First-principles data

hexagonal ordered In0.25Ga0.75Se (P63mc), Te dopant on a Se site (site 4 of 4), 1 out of 24 by HSE06+D3(BJ) → calculated widest gap near the Fermi level 1.515 eV, calculated gap between filled and empty levels 1.515 eV
monoclinic Hg3S2Se (Cm), neutral Hg vacancy (next to 2 S and 2 Se), supercell size: 36 atoms, reference: pure elements by r2SCAN+SOC (remark: doubtful: it includes the strain energy of another functional's geometry) → defect formation energy 2.4 eV
tetragonal HoAsO4 (I41/amd) by PBEsol+SOC → largest spin moment on one atom 3.754 μB, largest orbital moment on one atom, in size 4.189 μB
orthorhombic Sc5SbAs3S (Imm2) by r²SCAN → density 4.755 g/cm³, mean distance to the nearest neighbour 2.716 Å, lattice constant a 3.890 Å, lattice constant b 5.540 Å, lattice constant c 19.55 Å, mean distance from As to its 6 nearest neighbours 2.737 Å
tetragonal CdZnSi2P4 (I-4), Au dopant on a Cd site, 1 out of 5 by SevenNet-0 (machine-learned potential) → substitution energy 0.2 eV
CsAlH2 (Cmcm), (100) surface, 5.9 Å film by vdW-DF (remark: doubtful: it includes the strain energy of another functional's geometry) → surface energy 0.4 J/m2
tetragonal PdCuGa (I4mm), (100) facet, 6.2 Å slab by WC → surface energy 1.6 J/m2
monoclinic ordered Zr0.6Ti0.4O (C2/m) by r²SCAN → mean distance from Ti to its 4 nearest neighbours 2.165 Å, mean distance from Zr to its 4 nearest neighbours 2.202 Å